Calculated properties

Within r2SCAN, an added chlorine atom in amorphous TiSi (saddle point that sets the percolation threshold energy in one cell, nearby Ti at 2.18, 2.24 and 2.35 Å) (remark: a learned potential made the glass) is found to have an imaginary local-mode frequency of Cl with the host fixed, lowest of three of 52 cm⁻¹, a median of the three chlorine vibration frequencies in the frozen-host approximation of 254 cm⁻¹ and a highest of the three Cl vibrational frequencies with host atoms fixed of 468 cm⁻¹.